Computed values

tetragonal zirconium dioxide, at 20 GPa by PBEsol -> elastic stiffness coefficient c33 495.6 GPa, elastic stiffness coefficient c44 73.36 GPa, ν_VRH 0.320, polycrystalline P-wave velocity 8.162 km/s, transverse wave speed cT in a polycrystalline solid 4.197 km/s, elastic Debye temperature θD 645.5 K [measured: ZrO2 (P42/nmc) at ambient pressure: Poisson's ratio = 0.31 (298 K, partially stabilised with 3 mol% Y2O3); ZrO2 (phase not stated) at ambient pressure: longitudinal speed of sound = 7020 m/s, or 7.02 km/s (ceramic, sample density 5.70 g/cm3), transverse speed of sound = 3660 m/s (ceramic, sample density 5.70 g/cm3)]
β-krypton difluoride, at 0.5 GPa by DD-PBE0 -> computed Eg^dir 7.402 eV
Cu3Sc3SeS5 (space group No. 157) by optB88-vdW (remark: doubtful) -> electron effective mass m* 1.27 m_e
Ba2LaBiO6 (space group C2/m), -3% uniaxial strain along [010] by PBEsol -> frequency of the lowest Γ-point optical mode (negative values denote imaginary frequencies) 48.30 cm⁻¹